Simulation summary

Formula  Method  Highest Γ phonon frequency (with NAC) [cm^-1]  Γ-point LO phonon wavenumber [cm^-1]
cubic lithium iodide  LDA  292  292